Calculated properties

crystal & space group & method & mean atomic volume [Å^3/atom] \\
\hline
MnFeTe2 & Pna21 & r2SCAN+rVV10 & 29.3 \\
URuRhZn & P4/nmm & r2SCAN meta-GGA & 16.6 \\
RbFe2Te3 & Cmcm & r2SCAN+rVV10 & 31.4 \\
Sc$_2$B$_3$C$_9$ & No. 6 & DFT (PBE) & 9.2 \\